{"compound": "Mo2MnB2", "space_group": "P4/mbm", "method": "r²SCAN", "root-mean-square Fermi velocity [10⁵ m/s]": 3.63}
{"compound": "Zr14CoNi2Cu17", "space_group": "P1", "method": "r²SCAN", "root-mean-square Fermi velocity [10⁵ m/s]": 1.18}